ZB GaAs, gallium-site manganese, charge 0, spin 2, about C3v symmetry, nucleus: As with 4 Ga at 2.44 to 2.45 Å, 6.21 Å from the atom with the most spin, mean of 6 alike by DD-PBE0 on HSE06 geometries (remark: the isotropic part lacks core polarization) => Fermi contact hyperfine constant of ⁷⁵As 6.14 MHz, ⁷⁵As dipolar hyperfine coupling A_dip (A∥ = A_iso + 2A_dip) 0.61 MHz